Computed values

Q: What does r²SCAN give for S₄Se₂W₃ (P-6m2)?
A: The powder d_eff is 10.2 pm/V, the d_max for E(2ω) ∥ E(ω) is 14.8 pm/V and the Miller's delta is 0.012 pm/V.

Q: What does r²SCAN with spin–orbit coupling give for Ca₃Ge₂Sr (Pmc2₁) (remark: The undoped crystal's own electrons and holes change the coefficient by 10 μV/K or more up to 10¹⁸ per cm³ at 600 K and up to 10¹⁹ at 900 K, and the second set's often at heavier doping and lower temperature too. Those values, of which some even have their sign reversed, hang on the gap, and on giving electrons and holes the same relaxation time. r2SCAN usually makes a gap too narrow. HSE06 gives these bands a gap of 0.81 eV)?
A: The relaxation-time-normalized electrical conductivity of the undoped crystal at 600 K is 0.0071 ×10¹⁸ per Ω m s and the relaxation-time-normalized electrical conductivity of the undoped crystal at 900 K is 0.12 ×10¹⁸ per Ω m s.

Task: estimate the r²SCAN result for MgN₄WZn₂ (I-42m).
Answer: 298 K rms displacement ⟨u_c²⟩^(1/2) of magnesium atoms 0.087 Å, Mg RMS displacement ⊥ c at 298 K 0.073 Å, 298 K rms displacement ⟨u_c²⟩^(1/2) of zinc atoms 0.079 Å, Zn RMS displacement ⊥ c at 298 K 0.078 Å, 298 K rms displacement ⟨u_c²⟩^(1/2) of tungsten atoms 0.059 Å and W RMS displacement ⊥ c at 298 K 0.054 Å

Task: estimate the r²SCAN result for actinium sesquioxide (Ac₂O₃) (P-3m1) (remark: without LO-TO splitting).
Answer: highest Γ-point phonon frequency 420 cm^-1

Task: estimate the r²SCAN result for NaAlH4 (I41/a).
Answer: optical permittivity ε_opt 3.03, ε_ionic 5.44, refractive index 1.74, optical birefringence 0.036, optical reflectivity at photon energies below Eg 0.073 and αel 6.55 Å³ per formula unit

Task: estimate the r²SCAN result for KLaNaO₅Ta (P4/nmm).
Answer: averaged K self-IFC 28 N/m, averaged Na self-IFC 71 N/m, averaged La self-IFC 195 N/m, averaged Ta self-IFC 686 N/m and averaged O self-IFC 196 N/m

Q: What does r²SCAN and HSE06 give for CuMoO4 (Cmcm)?
A: The vibrational frequency with the highest IR intensity is 671 cm^-1, the IIR of the strongest band is 1762 km/mol, the combined IR intensity of all vibrational modes is 3862 km/mol and the highest polar longitudinal optical phonon frequency is 999 cm^-1.

Q: What does r²SCAN give for CaMg₃O₁₂Si₄ (C2) (at 600 kelvin)?
A: The median group velocity of heat-carrying phonons along the direction of lowest thermal conductivity is 3.0 km s⁻¹ and the median phonon lifetime (heat-carrying modes, minimum-κ direction) is 2.7 ps.